Compound; Symmetry; Functional; Remark; Result
NaLiY2F8; Cmcm; DFT-r2SCAN; "has imaginary modes; without LO-TO splitting"; highest zone-center phonon frequency 555 cm⁻¹
Fe3Al2Si3; P-1; r2SCAN + SOC; The undoped crystal's own electrons and holes change the coefficient by 10 μV/K or more up to 10¹⁹ per cm³ at 600 K and up to 10²⁰ at 900 K, and the second set's often at heavier doping and lower temperature too. Those values hang on the gap, and on giving electrons and holes the same relaxation time. HSE06 gives these bands a gap of 1.00 eV; "undoped Seebeck coefficient (best conducting, 300 K) 694 μV/K; undoped Seebeck coefficient (best conducting, 600 K) 348 μV/K; undoped Seebeck coefficient (best conducting, 900 K) 232 μV/K; undoped Seebeck coefficient (second, 300 K) 534 μV/K; undoped Seebeck coefficient (second, 600 K) 354 μV/K; undoped Seebeck coefficient (second, 900 K) 246 μV/K"